Simulation summary

Crystal, Space group, System, Method, Remark, Result
BaSrZrTiO6, Pmm2, -, revPBE, -, CBM effective mass 0.65 m_0
Si4GeC3, P-43m, "neutral carbon vacancy (V(C)), 32-atom supercell, elemental reference states", GGA-PBEsol, -, E_f -0.94 eV
AlN, F-43m, "(110) surface, 6.2 Å film", WC, doubtful: it includes the strain energy of another functional's geometry, surface formation energy 2.45 J/m²
KMgP, P4/nmm, "neutral P interstitial, 24-atom cell", LDA, -, calculated E_gap (HOMO-LUMO) 0.000 eV
WC-type MoN, P-6m2, "(11-20) surface, 5.7 Å film", GGA-PBEsol, -, mean NN distance 2.074 Å; z_max − z_min of the slab's atomic positions 4.117 Å; shortest nearest-neighbor distance 2.044 Å
graphite (C), P6_3/mmc, -, TPSS, -, calculated E_gap (HOMO-LUMO) 0.000 eV
GaAlNP, P3m1, -, GGA-PBEsol, without LO-TO splitting, highest-frequency Γ mode without LO–TO splitting 543 cm⁻¹
B2AsSb, R3m, "neutral arsenic vacancy (V(As)), 28-atom supercell, elemental reference states", revPBE+D3(BJ), doubtful: it includes the strain energy of another functional's geometry, E_f 5.97 eV
(11-20)-oriented Sn2STe surface, R-3m, 4.3 Å thick film, GGA-PBEsol, -, E_vac − E_CBM 3.70 eV
Nb2MoN3, P-6m2, "neutral Nb-on-Mo antisite, 24-atom cell, from the pure elements", LAK, doubtful: it includes the strain energy of another functional's geometry, E_f -2.24 eV
(001)-oriented TiAl2 surface, I4_1/amd, 12.0 Å thick film, LDA, -, mean NN distance 2.683 Å; z_max − z_min of the slab's atomic positions 10.17 Å; shortest nearest-neighbor distance 2.643 Å
(100)-oriented SnSi4CGe4 surface, Imm2, 5.7 Å thick film, r²SCAN+D3(BJ), doubtful: it includes the strain energy of another functional's geometry, surface formation energy 1.10 J/m²
CrPSe4, C2/m, -, rev-vdW-DF2, -, a-axis lattice constant 11.63 Å; cell parameter along the b axis 7.549 Å; c-axis lattice parameter 6.331 Å; mass per unit volume 4.767 g cm⁻³; mean NN distance 2.292 Å; interaxial angle β in the conventional cell 91.42 deg
FeCoNi, Imm2, -, LDA, -, cell volume per atom 10.3 Å³/atom
In2SeS, R3m, "freestanding sheet, N = 3 layers", HSE06@PBE, doubtful, IP 6.34 eV
Mg5ZnO6, P2/m, "nitrogen replacing oxygen (N(O)) (site 1 of 4), on 1 of 12 sublattice sites", GGA-PBE, -, "a-axis lattice constant 5.203 Å; cell parameter along the b axis 3.043 Å; c-axis lattice parameter 7.422 Å; ⟨dNN⟩ (dopant site, 6-fold coordination) 2.151 Å; change in cell volume per atom 1.163 %"